Computed values

Within r²SCAN+rVV10, the reaction Si-H + H2O → Si-OH + H2 of one molecule with one Si-H bond in a-SiC:H (42 at.% H, Si40C44H60) (at one 1.49 Å bond picked for a low transition state, with the attacked Si bonded to H at 1.49, C at 1.85, C at 1.93 and C at 1.97 Å, and the leaving H to 1 Si, in the product) (remark: the glass is a bond-switching model) is found to have a Si–O distance (attacked atom to the molecule's O) of 1.67 Å. The reaction Si-F + H2O → Si-OH + HF of one molecule with one Si-F bond in 7 at.% F-doped silica glass (SiOF) modeled as Si36F8O68 (at one 1.58 Å bond picked for a low transition state, with the attacked Si bonded to 1 F and 3 O, and the leaving F to 1 Si, in the product) was studied in r²SCAN+rVV10 (remark: the glass is a bond-switching model), where its Si–O distance (attacked atom to the molecule's O) equals 1.61 Å.